Simulation summary

aqueous species Co(C10H12N2O8)(OH)³⁻, distorted octahedral, quartet, ligand bound by 2 amine N and 3 carboxyl O; ligand, in any protonation state: ethylenediaminetetraacetate / ωB97M-V/SMD//B3LYP-D4 with no outer waters / min. Wiberg BO for Co–O(carboxyl) 0.13 / highest Co–O(carboxyl) Wiberg bond order 0.16 / lowest Co–N_amine Wiberg bond index 0.14 / largest Co–N(amine) Wiberg bond index of the ligand 0.15 / WBO(Co–OH) 0.30